DFT results

ordered GaTe0.5Se0.5, sheet by LDA → ΔE_f -0.38 eV/atom
magnesium aluminate spinel by PBE+D3(BJ) (remark: doubtful: it includes the strain energy of another functional's geometry) → ΔE_f -3.01 eV/atom [observed: formation enthalpy = -548.76 kcal/mol (298 K)]
orthorhombic Cr3B4 (Immm, No. 71) by LDA (remark: doubtful: it includes the strain energy of another functional's geometry) → ΔE_f -0.51 eV/atom [observed: formation enthalpy = -0.4163 eV/atom (orthorhombic, 298 K)]
monoclinic ordered MoSe1.5Te0.5 (Cm, No. 8), sheet, layer number N = 1 by LDA → ΔE_f -0.50 eV/atom
T′-phase lanthanum cuprate by PBEsol (remark: doubtful: it includes the strain energy of another functional's geometry) → ΔE_f -2.76 eV/atom
B33 NiTi by LDA → ΔE_f -0.43 eV/atom [observed: NiTi (B2, Pm-3m): formation enthalpy = -67.7 kJ/mol (298.15 K, calorimetry)]
monoclinic HfPtS2Se2 (Pm, No. 6) by PBE+D3(BJ) → ΔE_f -0.89 eV/atom
rhombohedral BiInSe3 (R3m, No. 160) by r2SCAN+D4 (remark: doubtful: it includes the strain energy of another functional's geometry) → ΔE_f -0.55 eV/atom
TiMoN2 (P-3m1) by PBE (remark: doubtful: it includes the strain energy of another functional's geometry) → ΔE_f -1.03 eV/atom
rhombohedral Bi2LaFeO6 (R3, No. 146) by r2SCAN (remark: doubtful: it includes the strain energy of another functional's geometry) → ΔE_f -1.93 eV/atom
tetragonal PtCuAl4 (I422, No. 97) by PBEsol → ΔE_f -0.45 eV/atom
tetragonal barium peroxide (I4/mmm, No. 139) by PBEsol → ΔE_f -1.96 eV/atom [observed: formation enthalpy = -630 kJ/mol (tetragonal, 298 K)]
hexagonal HfNbN2 (P-6m2, No. 187) by PET-OMat-S (machine-learned potential) → ΔE_f -1.42 eV/atom
monoclinic ordered Cd0.125Hg0.125Zn0.75Se (Cm, No. 8) by PBE → ΔE_f -0.61 eV/atom
In5Ga3P3Sb5 (Pm) by r2SCAN+D4 (remark: doubtful: it includes the strain energy of another functional's geometry) → ΔE_f -0.21 eV/atom
monoclinic CrNbS2Se2 (P2/m, No. 10), sheet, layer number N = 1 by rev-vdW-DF2 → ΔE_f -0.71 eV/atom
monoclinic ordered ZrS0.5Se1.5 (Cm, No. 8), sheet, layer number N = 1 by LDA (remark: doubtful: it includes the strain energy of another functional's geometry) → ΔE_f -1.36 eV/atom
monoclinic Hf3S2Se2Te2 (C2/m, No. 12), sheet, layer number N = 1 by r2SCAN+D3(BJ) → ΔE_f -1.38 eV/atom
monoclinic ordered Pd3PtGe0.5Si3.5 (Pm, No. 6) by PBE (remark: doubtful: it includes the strain energy of another functional's geometry) → ΔE_f -0.51 eV/atom
trigonal ordered Al0.375In0.125Ga0.5As (P3m1, No. 156) by PET-MAD-S 1.6 (machine-learned potential) → ΔE_f -0.48 eV/atom
monoclinic Ru5Rh (C2/m, No. 12) by PBE (remark: doubtful: it includes the strain energy of another functional's geometry) → ΔE_f 0.10 eV/atom
CuFeOSe (P3m1) by PBE (remark: not the ground state) → ΔE_f -0.40 eV/atom
orthorhombic ScVGe2 (Pmn2_1, No. 31) by TPSS (remark: doubtful: it includes the strain energy of another functional's geometry) → ΔE_f -0.50 eV/atom
CoCuGeSi (Pmn21) by SevenNet-0 (machine-learned potential) → ΔE_f -0.16 eV/atom